Simulation summary

## gas-phase reaction NbF5 + HBr → NbBrF4 + HF
ωB97X-D3(BJ) results
length of the new niobium–bromine bond in the first reaction product: 2.40 Å
Nb-Br Mayer BO (bond formed, product 1): 1.13
q_Nb (Hirshfeld, product 1): 1.02 e
distance between the newly bonded H and F atoms in the second product: 0.93 Å
Mayer's bond order for the new hydrogen-fluorine bond in the second-listed product: 0.97